Simulation summary

a-In–Ga–Zn–O with cation ratio In:Ga:Zn = 1:3:6, O atom (bonded to 2 Ga and 2 Zn; to 1 Ga and 3 Zn without the defect; 3.92 Å from the defect) at an O vacancy (charge +2; the missing O was bonded to 1 Ga and 3 Zn; nearest metals Zn at 2.0 Å, Zn at 2.0 Å, Ga at 2.2 Å, Zn at 2.8 Å and Ga at 3.0 Å); DFT (r2SCAN) (remark: not checked against measurements; a learned potential made the glass; includes a lasting rearrangement of the glass; without the cell's charged background, about 0.2 eV higher per unit of positive charge; with the core hole its sign may differ); initial-state contribution to the O 1s binding energy shift from the average over O atoms in the defect-free film 0.74 eV; initial-state contribution to the O 1s binding energy shift, referenced to the same atom with no defect present 0.45 eV
amorphous In-Zn oxide (In:Zn = 5:1), Zn atom (neighbours O at 1.96, 2.05, 2.12 and 2.30 Å; H at 1.74 Å; nearest metal Zn at 2.82 Å; 1.74 Å from the defect) at an O vacancy holding one H (charge +1; as H on metal; the missing O was bonded to 2 In and 1 Zn; nearest metals Zn at 1.9 Å, In at 2.2 Å, In at 2.5 Å, Zn at 3.2 Å and In at 3.2 Å); DFT (r2SCAN) (remark: not checked against measurements; a learned potential made the glass; without the cell's charged background, about 0.2 eV higher per unit of positive charge; with the core hole its sign may differ); initial-state contribution to the Zn 1s binding energy shift from the average over Zn atoms in the defect-free film 0.69 eV; initial-state contribution to the Zn 1s binding energy shift, referenced to the same atom with no defect present 0.85 eV
interstitial H near the interfaces of HfO2 over SiO2 on Si(001), 2.8 Å into amorphous SiO2 from interface 3 (second SiO2/HfO2 interface), bonded to 1 O at charge +1 and to 1 Si at charge -1; DFT (r2SCAN) (remark: one site in one model; shallow levels aren't counted; includes a wider rearrangement of the stack; its rebonding leaves an atom further out short of a bond); q(E_F = E_VBM), Si 1 e; thermodynamically stable charge state for E_F at the Si CBM -1 e
trichromium silicide (space group Pm-3n), chemical (antisite) disorder, LRO parameter η = 0.75 (η = 1 perfectly ordered, η = 0 random), spins initialized parallel; DFT (PBEsol); density 6.82 g/cc; volume change relative to the perfect crystal with the same number of lattice sites (uncertainty at least 0.5 percentage points) 1.1 %
aqueous cleavage of the Zn-O bond of Zn(OH)(H2O)2-OZn(OH)(H2O)2 (a cluster model of an oxide of In, Ga, Zn or Sn, such as IGZO or ITO) by acid hydrolysis with H3O⁺, 3 extra explicit H2O, [etchant] = 1 M, hydrolysis pathway; LC-ωPBE-D3(BJ)/SMD//B3LYP-D4 (remark: this method missed its lab check; the metal has fewer neighbors than in many solids, so may react far more easily than its film; the metal may hold too few waters; ωB97M-V's barriers on metals are below measured ones; forms with a further bridge, which can be much lower, were left out); largest free energy barrier at 25 °C measured from the reactants or any preceding minimum 38.5 kJ mol⁻¹; log10 of the per-bond transition state theory rate in s⁻¹ at 25 °C in 1 M etchant 6.0
HfN (space group Fm-3m), Ir on N's site; PBEsol on r2SCAN geometries (remark: not checked against measurements); defect formation energy of dissolved Ir, chemical potentials set by bulk Ir and N2 6.96 eV
a-In–Ga–Zn–O with cation ratio In:Ga:Zn = 2:3:1, O atom (bonded to 1 In and 2 Ga at 1.84 to 2.13 Å), defect-free, melt-quenched sample 5; r2SCAN with semicore states (remark: such values missed their lab check; a learned potential made the glass); ¹⁷O quadrupolar coupling constant C_Q 4.63 MHz
amorphous In-Zn oxide (In:Zn = 1:5), Zn atom (bonded to 5 O; to 4 O without the defect; 3.86 Å from the defect) at interstitial H (charge -1; as H on metal; nearest metals Zn at 1.7 Å, In at 1.9 Å, In at 2.8 Å, Zn at 2.8 Å and Zn at 2.9 Å); LAK on r2SCAN geometries (remark: such values missed their lab check; a learned potential made the glass; usually not the lowest form at this charge); C_Q (e²qQ/h) of ⁶⁷Zn -11.2 MHz